Computed values

Calculations on BaSrTiNbO6 (Pmmm, No. 47) with DFT (LDA) yield a near-Fermi-level density of states (DOS, window half-width ≈ 0.4 eV) of 0.216 states/eV per atom.
Calculations on TaSiC2 (P3m1, No. 156) with optB88-vdW yield a near-Fermi-level density of states (DOS, window half-width ≈ 0.4 eV) of 0.246 states/eV per atom.